DFT results

At the PBEsol+DMFT level, TaWNb2Si4P4 [I4mm] shows a largest long-lived d-shell local moment in the paramagnetic state of 0.083 μB, a largest unscreened (instantaneous) d-shell local moment of 1.697 μB and a quasiparticle mass renormalization of 1.018.
According to DFT-PBEsol, Mo3Co [Pm-3n] has an electronic DOS in a window of about ±0.4 eV centered on the Fermi energy of 1.103 states/eV per atom, a spin polarization near the Fermi level of -16.05 % and a maximum atom-resolved spin moment of 1.055 μB.
According to DFT-r2SCAN, the (110) face of cubic Mn2FeGa (film 8.0 angstroms in thickness) has a magnetic moment per atom of 2.06 μB per atom.
According to r²SCAN+SOC, Nb14VSn [P4/mmm] has an electronic DOS in a window of about ±0.4 eV centered on the Fermi energy of 1.107 states/eV per atom.
According to PET-OMAD-S (machine-learned potential), CdMgZnS3 [Pm] has an enthalpy of formation of -0.94 eV per atom.
According to DFT-HSE06, the (11-20) face of SrPtO3 [R-3] (film 8.3 angstroms in thickness) has a CBM depth below vacuum of 3.24 eV.
According to DFT (LDA), Na3Ba3PBi2 [P31m] has a computed max. energy gap near EF of 0.267 eV and a computed highest occupied to lowest unoccupied eigenvalue gap of 0.267 eV.
According to SevenNet-0 (machine-learned potential), LaAgSe2O8 [P-3m1] has an enthalpy of formation of -1.25 eV per atom.